bare buckled-dimer Si(100)-p(2×2) vs a-HfO2 (6.7 OH/nm²), initial uptake of BCl3 with no inhibitor, precursor at 10 Pa | transition-state theory on rev-vdW-DF2//r²SCAN+rVV10 (no better than guessing on published processes) (remark: this method missed its lab check on sticking probabilities; first steps on ideal surfaces, not a film's selectivity; one patch of a glass that a learned potential made; this approach missed its lab check on selectivity; uptake on HfO2 may be too high; uptake on bare Si may be too high) | log10 of the uptake rate on bare Si over that on HfO2 (400 °C) -0.8